Calculated properties

PET-OMat-S (machine-learned potential) run on LuScNi2Ga4 (space group Amm2) finished: K_0 = 100 GPa
PET-OMat-S (machine-learned potential) run on PdPt5CoAl2 (space group Fmm2) finished: K_0 = 192 GPa
PET-OMat-S (machine-learned potential) run on Rh2Pt4In5Sn3 (space group Pm) finished: K_0 = 99 GPa
PET-OMat-S (machine-learned potential) run on Ba2MgCd (space group P4/mmm) finished: K_0 = 16 GPa
PET-OMat-S (machine-learned potential) run on InGa2NAs2 (space group Imm2) finished: K_0 = 73 GPa
PET-OMat-S (machine-learned potential) run on Ti3Cu6Al (space group Amm2) finished: K_0 = 130 GPa
MACE-MPA-0 (machine-learned potential) run on Ti2RuFe2IrZnGa (space group I212121) finished: K_0 = 185 GPa
PET-OMat-S (machine-learned potential) run on Y6AuAg5 (space group P2/m) finished: K_0 = 66 GPa
PBEsol run on MoRu4Co (space group P-6m2) finished: K_0 = 307 GPa
PBEsol run on IrPtCo6Ni2 (space group Pm) finished: K_0 = 251 GPa
rigid-ion Morse (force field) run on BaSr3Sn2O8 (space group Amm2) finished: K_0 = 107 GPa
r2SCAN run on Be6Mn8Si6O24SeS (space group P23) (remark: not the ground state) finished: K_0 = 125 GPa
SevenNet-0 (machine-learned potential) run on ZrTi2Pt3Si3 (space group P3m1) finished: K_0 = 154 GPa
PBEsol run on RbNbI2Cl4 (space group P-1) finished: K_0 = 8 GPa
PBEsol run on KHI2 (space group I4/mcm) finished: K_0 = 11 GPa
PET-OMat-S (machine-learned potential) run on Sc5BiSb3Te (space group Cmcm) finished: K_0 = 62 GPa
SevenNet-l3i5 (machine-learned potential) run on ScPO4 (space group Cmcm) finished: K_0 = 87 GPa
MACE-MPA-0 (machine-learned potential) run on Ti3NbAl8 (space group Cm) finished: K_0 = 132 GPa
PET-OMat-S (machine-learned potential) run on MgAgInSe3 (space group Cm) finished: K_0 = 43 GPa
PBEsol run on K5HBr4 (space group I4/mmm) finished: K_0 = 15 GPa
r2SCAN run on MnBeTe2 (space group Cm) (remark: not the ground state) finished: K_0 = 49 GPa
HSE06 run on LaYRu2Si2 (space group P4mm) finished: K_0 = 88 GPa
PBEsol run on V3W3Ge2 (space group R32) finished: K_0 = 246 GPa
PET-OMat-S (machine-learned potential) run on ZrNb3C2N2 (space group P4/mmm) finished: K_0 = 270 GPa
PET-OMAD-S (machine-learned potential) run on LaGaAl3 (space group I4mm) finished: K_0 = 69 GPa
MACE-MPA-0 (machine-learned potential) run on Sc2Mn3Ge (space group P6_3/mmc) finished: K_0 = 124 GPa
r2SCAN run on TiCoRhAl (space group I-4m2) finished: K_0 = 190 GPa
PBEsol run on Na2LaYTe4 (space group P2/m) finished: K_0 = 30 GPa
PBEsol run on Cd2Hg3STe4 (space group Cm) finished: K_0 = 44 GPa
PET-OMAD-S (machine-learned potential) run on BaSr8As6 (space group R-3) finished: K_0 = 33 GPa
PET-OMat-S (machine-learned potential) run on Sr3Au6Zn3AlGa2 (space group F222) finished: K_0 = 62 GPa
PET-OMat-S (machine-learned potential) run on DyTi2In3Ga (space group Fmm2) finished: K_0 = 77 GPa